LaRuH₆ (space group P2/c, monoclinic) / r2SCAN / density: 5.49 g/cm³ / energy above competing phases: 144 meV/atom / cohesive energy: 3.33 eV/atom / states at Fermi level: 0.04 per eV per atom